{"formula": "TaW4C5", "sg": "#187", "case": "(0001) biaxial strain, ε = +1.5%", "xc": "DFT-PBEsol", "strain perpendicular to the (0001) plane [%]": -0.538}
{"formula": "Be", "sg": "P63/mmc", "case": "-1.6% biaxial strain in the (0001) plane", "xc": "DFT-PBEsol", "strain perpendicular to the (0001) plane [%]": 0.086}
{"formula": "Cd3HgZn2Se6", "sg": "P3m1", "case": "+0.75% biaxial strain in the (0001) plane", "xc": "DFT-PBE", "strain perpendicular to the (0001) plane [%]": -0.527}
{"formula": "ScGaO3", "sg": "R32", "case": "+1.2% biaxial strain in the (0001) plane", "xc": "DFT-PBE", "strain perpendicular to the (0001) plane [%]": -1.006}
{"formula": "In3AlAs4", "sg": "R3m", "case": "-1.6% biaxial strain in the (0001) plane", "xc": "DFT-PBEsol", "strain perpendicular to the (0001) plane [%]": 0.957}
{"formula": "CoNi3Si4", "sg": "#146", "case": "(0001) biaxial strain, ε = +1.5%", "xc": "DFT-PBE", "strain perpendicular to the (0001) plane [%]": -1.345}
{"formula": "InGa2P3", "sg": "#156", "case": "(0001) biaxial strain, ε = +1.5%", "xc": "DFT-PBEsol", "strain perpendicular to the (0001) plane [%]": -0.741}
{"formula": "alpha-quartz silica", "case": "(0001) biaxial strain, ε = -1.5%", "xc": "DFT-PBE", "strain perpendicular to the (0001) plane [%]": 0.267}
{"formula": "InGaAsSb", "sg": "#160", "case": "(0001) biaxial strain, ε = -1.5%", "xc": "DFT-PBE", "strain perpendicular to the (0001) plane [%]": 0.864}
{"formula": "WMoN2", "sg": "P-3m1", "case": "-2% biaxial strain in the (0001) plane", "xc": "DFT-PBE", "strain perpendicular to the (0001) plane [%]": 1.204}
{"formula": "HfWN2", "sg": "#187", "case": "(0001) biaxial strain, ε = +2.4%", "xc": "DFT-PBE", "strain perpendicular to the (0001) plane [%]": -2.282}
{"formula": "ordered Na0.75Li0.25S", "sg": "#156", "case": "(0001) biaxial strain, ε = +2%", "xc": "DFT-PBEsol", "strain perpendicular to the (0001) plane [%]": -0.770}
{"formula": "IrCo", "sg": "#166", "case": "(0001) biaxial strain, ε = -0.8%", "xc": "DFT-PBEsol", "strain perpendicular to the (0001) plane [%]": 0.393}
{"formula": "Ta2Nb2CN3", "sg": "#187", "case": "(0001) biaxial strain, ε = +0.8%", "xc": "DFT-PBE", "strain perpendicular to the (0001) plane [%]": -0.749}
{"formula": "W2Mo2S3Se5", "sg": "#156", "case": "(0001) biaxial strain, ε = -2%", "xc": "PBE+D3(BJ)", "strain perpendicular to the (0001) plane [%]": 0.752}
{"formula": "Na2BiSbO6", "sg": "#146", "case": "(0001) biaxial strain, ε = +2%", "xc": "DFT-PBE", "strain perpendicular to the (0001) plane [%]": -1.089}
{"formula": "BaHfNi4Al6", "sg": "#191", "case": "(0001) biaxial strain, ε = +2.4%", "xc": "DFT-PBEsol", "strain perpendicular to the (0001) plane [%]": -1.973}
{"formula": "Ga3Sb2As", "sg": "#156", "case": "(0001) biaxial strain, ε = +0.75%", "xc": "DFT-PBEsol", "strain perpendicular to the (0001) plane [%]": -0.389}
{"formula": "ordered Ge1.5Si1.5N4", "sg": "#146", "case": "(0001) biaxial strain, ε = -4.5%", "xc": "DFT-PBEsol", "strain perpendicular to the (0001) plane [%]": 2.530}
{"formula": "titanium dioxide", "sg": "#154", "case": "(0001) biaxial strain, ε = -1.5%", "xc": "DFT-PBEsol", "strain perpendicular to the (0001) plane [%]": 1.820}
{"formula": "ordered Sn0.6Ge0.3Si0.1", "sg": "#160", "case": "(0001) biaxial strain, ε = +1.6%", "xc": "DFT-PBE", "strain perpendicular to the (0001) plane [%]": -0.877}
{"formula": "PbZnI4", "sg": "#156", "case": "(0001) biaxial strain, ε = +1.2%", "xc": "PBE+D3(BJ)", "strain perpendicular to the (0001) plane [%]": -0.849}
{"formula": "Ga3Al3P5As", "sg": "#156", "case": "(0001) biaxial strain, ε = +0.5%", "xc": "DFT-PBEsol", "strain perpendicular to the (0001) plane [%]": -0.219}
{"formula": "InBi3Te3", "sg": "#160", "case": "(0001) biaxial strain, ε = +2%", "xc": "PBE+D3(BJ)", "strain perpendicular to the (0001) plane [%]": -2.453}